amorphous InGaZnO4 (cooled at 270 K/ps), O atom (bonded to 2 In, 1 Ga and 1 Zn; 3.45 Å from the defect) at an O vacancy (charge 0; the missing O was bonded to 2 In, 1 Ga and 1 Zn; nearest metals Ga at 1.6 Å, In at 1.9 Å, Zn at 2.0 Å, In at 2.3 Å and In at 3.6 Å) / DFT (r2SCAN) (remark: not checked against measurements; a learned potential made the glass; with the core hole its sign may differ) / initial-state O 1s core-level binding energy shift relative to the O average in the defect-free film 0.00 eV / initial-state chemical shift of the O 1s XPS binding energy from the same atom's defect-free value 0.08 eV